{"formula": "the reaction RhH* → Rh* + H* on Rh(111)", "xc": "r2SCAN+rVV10//rev-vdW-DF2", "remark": "this method puts whole depositions too far uphill; the slab's lower magnetic state isn't used", "reaction energy for separately adsorbed reactants and products [eV]": 0.04}
{"formula": "pristine (100) surface of TiN", "case": "reaction Si(nBu)(OH)3 → Si(nBu)(OH)2* + OH* (Si(nBu)(OH)3 = butyltrihydroxysilane), A = 1.16 nm² per cell", "xc": "optB88-vdW//r2SCAN+rVV10", "remark": "not checked against measurements", "ΔEr for forming the adsorbed products from the non-interacting reactants [eV]": -1.44}
{"formula": "amorphous MoO3 with 4.1 OH per nm² (a model of molybdenum's native oxide)", "case": "reaction [C2H3O2]* + Hf(NMe2)4 → NMe2* + [C2H3O2]Hf(NMe2)3* (Hf(NMe2)4 = tetrakis(dimethylamido)hafnium) at a full inhibitor layer of acetic acid (bound by AcOH + OH* → C2H3O2* + H2O; 4.1 per nm²), less one molecule per cell,, 1.46 nm² cell", "xc": "optB88-vdW//r2SCAN+rVV10", "remark": "not checked against measurements; a structure isn't fully relaxed; one patch of a glass that a learned potential made; the reference layer relaxed to a lower form", "ΔEr for forming the adsorbed products from the non-interacting reactants [eV]": -2.04}
{"formula": "amidine formation on Ni(111) via Me-amd(ad) + H2O(ad) → HMe-amd(ad) + OH(ad)", "case": "HMe-amd: N,N'-dimethylacetamidine, Me-amd: N,N'-dimethylacetamidinate", "xc": "optB88-vdW//rev-vdW-DF2", "remark": "not checked against measurements", "reaction energy for separately adsorbed reactants and products [eV]": -0.16}